Calculated properties

bare (110) face of tungsten, reaction C4H11OSi* + H2O → SiMe3(OMe) + OH* at a full inhibitor layer of methoxytrimethylsilane (bound by SiMe3(OMe) → SiC4H11O* + ½ H2; 2.7 per nm²), in-plane cell area 1.48 nm² | RPBE//r2SCAN+rVV10 (remark: r2SCAN+rVV10 missed its lab check on layers' densities and losses; some of the layer's molecules broke further as it was packed) | activation barrier from the adsorbed state: 0.61 eV | transition-state level, with the zero of energy at the separated reactants: 0.96 eV | reaction energy from the separated reactants to the adsorbed products: -0.37 eV | ΔE_rxn (separated reactants → separated products): -1.91 eV | by-product desorption energy: -1.54 eV
H-capped silicon (100)-(2×1) surface, one H on each atom of the dimers, reaction Si-H* + SiH3(NSi2H6) → Si-NSi2H6* + SiH4, in-plane cell area 1.18 nm² | r2SCAN+rVV10 (remark: this method missed its lab check on barriers; the saddle covers only part of the step) | activation barrier from the adsorbed state: 1.67 eV | transition-state level, with the zero of energy at the separated reactants: 1.25 eV
otherwise hydrogen-covered (0001) face of 4H-SiC with bilayer steps, reaction SiH3* + H* → SiH2* + H2(g) (elimination from an adsorbed fragment; the group's H leaves with the other site's H, and its Si atom bonds to that site) at two neighbouring atoms of a step's edge (C-SiH3 and C-H), in-plane supercell area 2.62 nm² | r2SCAN+rVV10 (remark: not checked against measurements) | energy barrier measured from the start of the path: 3.47 eV | ΔE‡_rev (adsorbed products): 1.04 eV
amorphous-phase Al2O3, reaction Al-O + H2S → Al-SH + H-O of one molecule with one Al-O bond, bond selected as typical, Al–O distance 1.82 Å, first shell of 5 O for the attacked Al and 3 Al for the leaving O, Al–O–Al angles involving the bond 118°, 132° | r2SCAN+rVV10 (remark: barely checked against measurements; a learned potential made the glass; other bonds change too; probably about 0.2 eV too low, to judge by coupled cluster on molecules; the search is unsure in glasses with a metal; the attacked bond doesn't fully break) | ΔE‡ relative to the molecule's lowest minimum beside the bond: 0.17 eV
single-silanol-terminated (101) surface of α-cristobalite SiO2 with a hydroxyl density of 4.9 nm⁻², etch step (*O)3HfF + H2O(g) → (*O)2HfF(OH)···*OH (H2O adding across the Hf-O back bond; Hf in place of the reacting Si atom), A_cell = 1.63 nm² | HSE06-D3(BJ)//r2SCAN+rVV10 with a ωB97M-V cluster correction (remark: r2SCAN+rVV10 missed its lab check on barriers) | activation energy from the adsorbed state: 0.94 eV | transition-state energy minus the sum of the isolated reactant energies: -0.17 eV | backward activation energy Ea,b: 0.20 eV
Si(001)-(2×1):H, reaction SiCl2(g) + H* → SiHCl2* (insertion in a surface bond) at a surface Ge atom next to Ge, in-plane supercell area 2.36 nm² | HSE06-D3(BJ)//r2SCAN+rVV10 (remark: not checked against measurements) | activation energy from the adsorbed state: 0.59 eV | ΔE‡ measured from the infinitely separated reactants: -0.18 eV | ΔE‡_rev: 2.13 eV | ΔE‡_overall, largest rise from any state to a subsequent one: 0.59 eV
H-terminated Ge(001)-(2×1) under −1.5% biaxial strain, reaction H* + H* → H2(g) (recombinative desorption) at the two atoms of one dimer (Ge-H and Ge-H), in-plane supercell area 2.48 nm² | HSE06-D3(BJ)//r2SCAN+rVV10 (remark: r2SCAN+rVV10 missed its lab check on barriers) | ΔE‡: 2.25 eV | ΔE‡_rev (adsorbed products): 0.94 eV
amorphous Si2N2O, reaction Si-O + NH3 → Si-NH2 + H-O of one molecule with one Si-O bond, at one 1.61 Å bond picked as typical, with the attacked Si bonded to 1 O and 3 N, and the leaving O to 2 Si at an angle of 163° to the bond | rev-vdW-DF2 on r2SCAN+rVV10 geometries (remark: barely checked against measurements; a learned potential made the glass; other bonds change too; probably about 0.2 eV too low, to judge by coupled cluster on molecules; the highest of 2 saddles; includes the molecule's move from another atom, where it may react more easily; a higher saddle may lie on the way) | ΔE‡ relative to the molecule's lowest minimum beside the bond: 3.44 eV
a-Si3N4 surface bearing 4.3 NH2 groups and 4.3 NH groups per nm², reaction N-H* + SiH4 → N-SiH3* + H2, in-plane cell area 1.16 nm² | ωB97M-V//r2SCAN+rVV10 (remark: r2SCAN+rVV10 missed its lab check on barriers; its edge-sharing tetrahedra may be unusually reactive; one patch of a glass that a learned potential made; the saddle may be that of another motion; the slab has a lower form) | activation barrier from the adsorbed state: 1.59 eV | transition-state level, with the zero of energy at the separated reactants: 1.17 eV
OH-terminated amorphous Ta2O5 (4.7 OH nm⁻²), reaction O-H* + Hf(MeCp)2Me(OMe) → O-Hf(MeCp)2Me* + MeOH (Hf(MeCp)2Me(OMe) = methoxo(methyl)bis(methylcyclopentadienyl)hafnium), in-plane cell area 1.27 nm² | optB88-vdW//r2SCAN+rVV10 (remark: r2SCAN+rVV10 missed its lab check on barriers; one patch of a glass that a learned potential made; the adsorbed molecule has a nearly broken bond; the slab has a lower form) | activation barrier from the adsorbed state: 0.79 eV
hydroxyl-terminated β-Ga2O3(010), 5.8 terminal OH and 5.8 bridging OH per nm², reaction O-H* + GaMe3 → O-GaMe2* + CH4 (first ligand exchange), in-plane supercell area 1.37 nm² | HSE06-D3(BJ)//r2SCAN+rVV10 (remark: r2SCAN+rVV10 missed its lab check on barriers) | activation energy from the adsorbed state: 0.84 eV | ΔE‡ measured from the infinitely separated reactants: -0.24 eV | ΔE‡_rev (adsorbed products): 1.96 eV | overall energy barrier including desorption (largest rise from any state to a later one): 0.84 eV
amorphous HfO2 with 6.7 OH per nm², reaction CH3S* + H* → MeSH at a full inhibitor layer of methanethiol (bound by MeSH + OH* → CH3S* + H2O; 3.3 per nm²), 1.19 nm² cell | rev-vdW-DF2//r2SCAN+rVV10 (remark: r2SCAN+rVV10 missed its lab check on layers' densities and losses; an unconfirmed saddle; one patch of a glass that a learned potential made) | energy barrier to reaction: 0.72 eV
clean TiN(100), reaction [C4H9S]* + Ru(dmbd)(CO)3 → [C4H9S]Ru(dmbd)(CO)2* + CO (Ru(dmbd)(CO)3 = tricarbonyl(2,3-dimethylbutadiene)ruthenium) at a full inhibitor layer of butanethiol (bound by BuSH → C4H9S* + ½ H2; 5.6 per nm²), less one molecule per cell,, in-plane cell area 1.78 nm² | rev-vdW-DF2//r2SCAN+rVV10 (remark: not checked against measurements; from a constrained structure, not a true saddle; its electronic state is in doubt; the reference layer relaxed to a lower form) | activation barrier from the adsorbed state: 3.01 eV